Simulation summary

Within LDA, layered hexagonal (held flat) GaN with B on 16.7% of the cation sites (clamped to the wurtzite phase's (0001) plane at +2% biaxial strain, one quasi-random Ga40B8N48 cell) (remark: not checked against measurements) is found to have a lattice constant a of 3.110 Å and a lattice constant c of 5.065 Å.
Within PBEsol, polar orthorhombic (Pca21) Hf0.5Zr0.5O2 with Gd on 6.25% of the cation sites and compensating vacancies on 1.56% of the O sites (zero external stress, random alloy modelled by one Hf15Zr15Gd2O63 SQS) (remark: not checked against measurements) is found to have a lattice constant a of 5.259 Å, a lattice constant b of 5.053 Å and a lattice constant c of 5.088 Å.